{"compound": "MnFe8Ga7Te8O48", "space_group": "C2", "method": "HSE06 hybrid DFT", "largest atom-resolved magnetic moment [Bohr magnetons]": 4.13, "magnetization [T]": 0.09, "ferromagnetic stabilization energy relative to the lowest competing magnetic order [meV per magnetic atom]": -28}
{"compound": "Sc3RhO6", "space_group": "R-3", "method": "HSE06 hybrid DFT", "theoretical minimum direct band gap [eV]": 3.86}
{"compound": "Y3ScO6", "space_group": "R-3", "method": "r2SCAN meta-GGA", "electronic dielectric permittivity ε_el (r2SCAN meta-GGA)": 3.86}
{"compound": "Y3Ni6Ga2", "space_group": "Im-3m", "method": "r2SCAN meta-GGA", "heat of formation [eV atom⁻¹]": -0.52}
{"compound": "Ga2BiSe", "space_group": "I4_1/amd", "method": "r²SCAN+rVV10", "calculated density [g/cm³]": 7.67, "E_compound − E_competing phases [meV/atom]": 198, "E_coh per atom [eV atom⁻¹]": 2.97, "density of states at the Fermi energy [per eV per atom]": 0.30}
{"compound": "Au2Ga", "space_group": "Cmc2_1", "method": "GGA-PBEsol", "heat of formation [eV atom⁻¹]": -0.18}
{"compound": "dialuminum trisulfide", "space_group": "Cc", "method": "r2SCAN meta-GGA", "theoretical energy band gap [eV]": 3.05, "measured": "Al2S3 (P61): band gap 4.1 eV"}
{"compound": "MnNb2Te6", "space_group": "C2/m", "system": "(20-1) surface", "method": "r2SCAN meta-GGA", "surface energy per unit area [J/m2]": 0.07}
{"compound": "Pr5Bi4Te", "space_group": "I4/m", "method": "r2SCAN meta-GGA", "calculated density [g/cm³]": 7.95, "E_compound − E_competing phases [meV/atom]": -1, "density of states at the Fermi energy [per eV per atom]": 0.25}
{"compound": "B20 chromium monosilicide(100) surface", "method": "the study of adsorption in BEEF-vdW (on RPBE's structures)", "σ_BEEF-vdW(ΔE_ads(H)) [eV]": 0.09, "BEEF-vdW ensemble standard deviation of the CO adsorption energy [eV]": 0.21, "σ_BEEF-vdW(ΔE_ads(H) − ΔE_ads(CO)) [eV]": 0.19}
{"compound": "La24In7SbO48", "space_group": "Cm", "method": "HSEsol", "theoretical energy band gap [eV]": 3.19}
{"compound": "LiEu3O4", "space_group": "Pnma", "method": "r2SCAN meta-GGA", "elongation of the Wulff polyhedron": 1.02, "equilibrium morphology flatness": 1.01, "surface area fraction of the dominant form on the equilibrium crystal shape [%]": 52, "Wulff-shape surface energy Σγ_hkl A_hkl/ΣA_hkl [J/m2]": 0.858, "formation energy of a 5 nm nanoparticle [eV atom⁻¹]": -2.848, "sphericity (Wulff construction)": 0.89}
{"compound": "AgAlP2Se6", "space_group": "C2", "method": "the RPA on parting layers (on PBEsol's orbitals, with r²SCAN+rVV10's spacing and relaxation)", "ACFDT-RPA exfoliation energy E_exf [meV/Å^2]": 15.0}
{"compound": "Be8Al8VSi7N24", "space_group": "P1", "method": "r2SCAN meta-GGA", "remark": "the magnetic order is undecided", "magnetization M [μB per atom]": 0.02}
{"compound": "Cu4Ag", "space_group": "P4/nmm", "method": "r2SCAN meta-GGA", "bulk modulus B [GPa]": 144}
{"compound": "YAu3(NO2)4(NO3)16", "space_group": "P-1", "method": "HSE06+D3", "theoretical energy band gap [eV]": 3.48}
{"compound": "VMnGa5", "space_group": "Cmmm", "method": "r2SCAN meta-GGA", "bulk modulus B [GPa]": 108}
{"compound": "Tb6HgSe4(10-1) surface", "space_group": "C2/m", "method": "r²SCAN+rVV10", "surface energy per unit area [J/m2]": 0.84}
{"compound": "Cu2C3S3", "space_group": "P-1", "method": "HSE06 hybrid DFT", "theoretical energy band gap [eV]": 0.00}
{"compound": "Ca2CoRu3B4(11-1) surface", "space_group": "C2", "system": "no spin", "method": "r2SCAN meta-GGA", "surface energy per unit area [J/m2]": 1.62}
{"compound": "BaSn3S4", "space_group": "Pm", "method": "HSE06+D3", "theoretical energy band gap [eV]": 1.13}
{"compound": "Ag2SnTeSe2(101) surface", "space_group": "Cmc2_1", "method": "r²SCAN+rVV10", "surface energy per unit area [J/m2]": 0.38}
{"compound": "indium(II) sulfide", "space_group": "Pnnm", "system": "palladium substituting for indium (Pd_{In})", "method": "r²SCAN, against HSE06's band edges", "donor ionization energy ΔE_D from the conduction band edge [eV]": 1.87, "acceptor ionisation energy (E_A − E_V) [eV]": 1.03, "deepest defect energy level (above the VBM or below the CBM, whichever is closer) [eV]": 1.03, "peak emission energy E_em of the defect [eV]": 0.84, "classical barrier for nonradiative carrier capture [eV]": 0.55}
{"compound": "Cs3KEu4Mo8O32", "space_group": "F222", "method": "r2SCAN meta-GGA", "volume [A^3/atom]": 16.2}
{"compound": "potassium tetrafluoroferrate(III)", "space_group": "Cmcm", "method": "r²SCAN+U (on a learned potential's structures, which DFT didn't relax again where its forces were small, with any size correction from that potential's own relaxations)", "activation energy for fluorine migration by the vacancy mechanism along the most favourable path [eV]": 0.212}
{"compound": "BiAuO2", "space_group": "C2/c", "method": "HSE06 with spin-orbit coupling", "theoretical energy band gap [eV]": 1.11}
{"compound": "Mg2GaAsN4", "space_group": "Pmn2_1", "method": "r2SCAN meta-GGA", "volume [A^3/atom]": 11.8}
{"compound": "AgCoF6", "space_group": "P-1", "method": "r²SCAN+U", "calculated density [g/cm³]": 4.45, "E_compound − E_competing phases [meV/atom]": 15}
{"compound": "Li3SbS4", "space_group": "Pmn21", "method": "HSE06 hybrid DFT", "volume [A^3/atom]": 21.9}
{"compound": "bixbyite diindium trioxide", "space_group": "Ia-3", "system": "no spin", "method": "r²SCAN+rVV10", "calculated density [g/cm³]": 7.10, "E_coh per atom [eV atom⁻¹]": 4.68, "measured": "In2O3 (Ia-3): cohesive energy 4.46 eV per atom (heats of formation); In2O3 (bixbyite, Ia-3): density 7.12 g/cm³ (theoretical density from X-ray cell)"}
{"compound": "AgInAl4Se8", "space_group": "C2", "method": "TASK", "theoretical TASK lowest direct band gap minus fundamental band gap [eV]": 0.04}
{"compound": "Pb24Ti7SnO40", "space_group": "P1", "method": "PBE0", "PBE0 band gap [eV]": 4.16}